Calculated properties

At the r²SCAN level, Al4NiRh3 in P4/mmm shows a formation enthalpy of -1.03 eV atom⁻¹.